ZrI4 in P2/c was studied in r²SCAN+rVV10, where its volume equals 41 Å³ per atom.

Within HSE06, as a correction to r²SCAN+rVV10, a rhombohedral magnesium hafnate(112̄0) slab in #161 (remark: about 0.4 eV less on a face of like energy) is found to have an ionisation energy by HSE06 of 8.39 eV and an electron affinity by HSE06 at the most stable face of 1.42 eV.

orthorhombic InAg₅Y₁₂ in #71 was studied in DFT-r2SCAN, where its net moment equals 0.0 μB per atom.

a monoclinic GaZnAgSe₃(0 1 0) slab in #8 was studied in r²SCAN+rVV10, where its semilocal electron affinity equals 4.66 eV and its semilocal ionisation energy equals 5.27 eV.

The (131) surface of YGe3 in Cmcm was studied in RPBE (remark: on (131), next to Ge and Y), where its barrier to splitting gaseous H2 in RPBE equals 0.64 eV, its barrier to splitting adsorbed H2 in RPBE equals 0.72 eV, its transition-state energy for splitting H2 in RPBE equals 0.64 eV and its energy of H2's fragments side by side in RPBE equals 0.30 eV.

Within DFT-r2SCAN, tetragonal Al₂₄Ti₇Sr in #123 is found to have a density of 3.39 g/cm³, an energy above competing phases of 103 meV/atom, a cohesive energy of 4.09 eV/atom and a states at Fermi level of 0.44 per eV per atom.

pyrite-type CdSe₂ (gap: HSE06, wavelength: 589, thickness: 500) was studied in an independent-particle absorption spectrum (r²SCAN+rVV10, shifted to HSE06's gap), where its theoretical height of the onset of absorption above the band gap equals 0.25 eV, its refractive index at 589 nm equals 3.71 and its birefringence at 589 nm equals 0.000.

cubic InBiBa₂O₆ in #225 was studied in DFT-r2SCAN, where its shear modulus equals 80 GPa and its Young's modulus equals 200 GPa.

Within DD-RSH-CAM with spin-orbit coupling, triclinic MoScO₄ in #2 is found to have a theoretical excess of the least direct gap over the band gap by DD-RSH-CAM of 0.00 eV.

Ba2CuIrO6 in I4/m was studied in DFT-r2SCAN, where its theoretical least direct gap equals 0.63 eV.

Within DFT-r2SCAN, a hexagonal Ni₈MgLaB₂(202̄1) slab in #191 (nonmagnetic calculation) is found to have a surface energy of 2.1 J/m².

Within DFT-r2SCAN, ZrNiSn in P63mc is found to have a bulk modulus of 123 GPa.

cubic Sc₄C₃ in #220 was studied in an optimally tuned hybrid (PBE-based), where its theoretical excess of the least direct gap over the band gap, by the optimally tuned hybrid equals 0.00 eV, its tuned share of exact exchange at short range equals 10.2 % and its spread of the Wannier function that it's tuned on equals 2.89 Å².

Within r²SCAN+rVV10, a hexagonal Bi₃GaNd₅(101̄0) slab in #193 is found to have a surface energy of 0.9 J/m².

pyrophanite (manganese titanate) in #148 was studied in r²SCAN+U, where its free energy of adsorbed OH equals 0.87 eV, its overpotential of oxygen evolution equals 0.53 V, its free energy of the step from OH to O equals 1.76 eV and its distance from 1.6 eV of the free energy of the step from OH to O equals 0.16 eV.

Within r²SCAN+rVV10, a chalcopyrite lithium aluminum telluride(1 1 0) slab is found to have a semilocal electron affinity of 3.32 eV and a semilocal ionisation energy of 5.86 eV.